TaPt3S6Se2 (space group P2/m), ε_biax = +2% in the (100) plane
functional: PBE+D3(BJ)
energy relative to the unstrained cell: 6.660 meV/atom
mean in-plane stress, positive in tension: 2.973 GPa

NbW2MoSe8 (space group Pmm2), uniaxial strain ε = -2% along [001]
functional: rev-vdW-DF2
energy relative to the unstrained cell: 4.397 meV/atom
uniaxial stress, positive in tension: -3.446 GPa

ordered Si0.5Ge0.5 (space group Pmna), +4.5% [100]/[010] shear strain
functional: MACE-MPA-0 (machine-learned potential)
energy relative to the unstrained cell: 4.306 meV/atom
shear stress: 1.410 GPa

tetragonal potassium hexabromostannate (space group P4/mnc), ε_biax = -2.4% in the (001) plane
functional: PBE
energy relative to the unstrained cell: 1.757 meV/atom
mean in-plane stress, positive in tension: -0.323 GPa

ordered Cs0.5Rb0.5Ga3 (space group Cm), +1.8% [010]/[100] shear strain
functional: SevenNet-l3i5 (machine-learned potential)
energy relative to the unstrained cell: 0.208 meV/atom
shear stress: 0.143 GPa

zinc-blende indium phosphide (space group F-43m), (001) biaxial strain, ε∥ = -4.5%, ε⊥ = 0
functional: LDA
energy relative to the unstrained cell: 54.96 meV/atom
mean in-plane stress, positive in tension: -8.677 GPa

IGZO (InGaZnO4) (space group R3m), uniaxial strain ε = +3% along [0001]
functional: PBEsol
energy relative to the unstrained cell: 5.554 meV/atom
uniaxial stress, positive in tension: 5.432 GPa

Zr3Si3N8 (space group R3), uniaxial strain ε = +0.8% along [0001]
functional: SevenNet-l3i5 (machine-learned potential)
energy relative to the unstrained cell: 0.702 meV/atom
uniaxial stress, positive in tension: 2.340 GPa

ordered Mg0.5Cd0.25Zn0.25S (space group I-42m), ε_biax = +2.4% in the (001) plane
functional: PBE
energy relative to the unstrained cell: 4.403 meV/atom
mean in-plane stress, positive in tension: 1.302 GPa

LiBi8InTe14 (space group P2/m), uniaxial strain ε = -3% along [010]
functional: GFN1-xTB (tight binding)
energy relative to the unstrained cell: 2.457 meV/atom
uniaxial stress, positive in tension: -0.943 GPa

PbSi4C5 (space group R3m), ε_biax = -1.2% in the (0001) plane
functional: PBE+D3
energy relative to the unstrained cell: 5.332 meV/atom
mean in-plane stress, positive in tension: -6.117 GPa

LuAgV4O12 (space group P-1), (001) biaxial strain, ε∥ = +1%, ε⊥ = 0
functional: PBEsol
energy relative to the unstrained cell: 1.181 meV/atom
mean in-plane stress, positive in tension: 1.349 GPa

ordered ZnIn0.5Al1.5O4 (space group Cm), under uniaxial strain of +2% in the [100] direction, other dimensions fixed
functional: MACE-MPA-0 (machine-learned potential)
energy relative to the unstrained cell: 4.026 meV/atom
uniaxial stress, positive in tension: 5.847 GPa

alpha-boron suboxide, uniaxial strain ε = -3% along [0001]
functional: PBEsol
energy relative to the unstrained cell: 9.869 meV/atom
uniaxial stress, positive in tension: -14.39 GPa

CuPt-ordered In0.5Ga0.5Sb, ε_biax = -2.25% in the (0001) plane
functional: PBEsol
energy relative to the unstrained cell: 10.05 meV/atom
mean in-plane stress, positive in tension: -2.345 GPa

Ag2Cu3NiSn2 (space group Pm), -1.5% biaxial strain in the (100) plane
functional: PET-OMat-S (machine-learned potential)
energy relative to the unstrained cell: 2.049 meV/atom
mean in-plane stress, positive in tension: -1.389 GPa